DFT results

r²SCAN predicts that Y₃HfAl₈ (#156) (constrained to the Sc₃HfAl₈ lattice) has a theoretical Eg of 0.00 eV.
HISS predicts that La3CuSnSe7 (P63) (+1.2% biaxial strain in the (0001) plane) has a theoretical Eg (direct) of 2.728 eV.
PET-OMat-S (machine-learned potential) gives LaScIn₂N₄ (#65) a volume per atom of 14.1 Å^3/atom.
GGA-PBEsol predicts that LuFe₂Si₂ (#139) has a density of states within about 0.2 eV of the Fermi energy of 0.975 states/eV per atom.
r²SCAN predicts that NaAsF₆ (#148) has a theoretical Eg of 6.48 eV.
evGW0@r²SCAN predicts that HgGa₂S₂Se₂ (#5) (at 2 gigapascals) has a theoretical Eg (direct) of 2.530 eV.
GGA-PBEsol gives Ba3Mg2Cu2As4 (P-3m1) an E_form of -0.85 eV atom⁻¹.
r²SCAN+rVV10 predicts that W₃MoS₃Se₅ (#156) (at 3 gigapascals) has a volume per atom of 18.6 Å^3/atom.
HSE predicts that TiPdSi (#187) (constrained to the ScPdSi lattice) has a density of states within about 0.4 eV of the Fermi energy of 0.417 states/eV per atom.
PET-OMat-S (machine-learned potential) predicts that ZrPdGa (#187) has a volume per atom of 17.5 Å^3/atom.
r²SCAN gives Hf₃ZnAl₃Si₂ (#189) a 300 K lattice-scattering resistivity in the basal plane of 64.11 μΩ-cm, a 300 K lattice-scattering resistivity along c of 107.4 μΩ-cm, a λe-ph of 0.661 and an electron mean free path at 300 K of 3.317 nm.
vdW-DF2 gives Sr₂HgI₄ (#166) an incompressibility of 9 GPa.